Simulation summary

HISS predicts that the Al3Ag(100) surface [P4/nmm, tetragonal] (slab thickness = 10.1 Å) has a calculated band gap of 0.0 eV.
HISS predicts that a Te atom occupying a Se lattice site (Te_{Se}) in Sb3Se2 [R-3m, rhombohedral] (sublattice concentration 1/14) has a density of states within about 0.4 eV of the Fermi level of 0.416 states/eV per atom.
AM05 predicts that a Re atom occupying a Nb lattice site (Re_{Nb}) in L12 Ru3Nb (sublattice concentration 1/8) (remark: doubtful: it includes the strain energy of another functional's geometry) has a substitution energy of 0.3 eV.
r²SCAN gives a neutral Sc vacancy in Sc2SbBi [R-3m] (28-atom cell) a density of states within about 0.4 eV of the Fermi level of 0.290 states/eV per atom.
PBEsol gives PbCuY [P63mc, hexagonal] a density of states within about 0.2 eV of the Fermi level of 0.167 states/eV per atom.
PBEsol gives Ga2In4SbP5 [C2, monoclinic] a volume of 25 Å³ per atom.
r²SCAN gives neutral Rh on the Ge site (Rh_{Ge}) (site 3 of 3) in PdRh3Sr2Ge4 [P-4m2, tetragonal] (supercell size: 30 atoms, reference: pure elements) a formation energy of 1.8 eV.
PBEsol gives a Ni atom occupying a Co lattice site (Ni_{Co}) (site 5 of 5) in Co9Fe [P-6m2, hexagonal] (with 3.7% nickel) a density of states within about 0.4 eV of the Fermi level of 1.085 states/eV per atom, a spin polarisation near the Fermi level of -35.32 %, a net spin moment of the cell of 48.26 μB and a largest spin moment on one atom of 2.204 μB.